{"compound": "TiAl", "space_group": "P4/mmm", "system": "P trapped at a vacancy of Ti, P next to 7 Ti and 5 Al, one Al atom moved from its own site to a site of Ti", "method": "DFT (r2SCAN)", "remark": "run without spin, though r2SCAN would give the crystal moments", "nearest P–Ti separation [Å]": 2.68, "nearest P–Al separation [Å]": 2.77, "off-center displacement of P from the vacancy at the nearest ideal Al site [Å]": 0.15}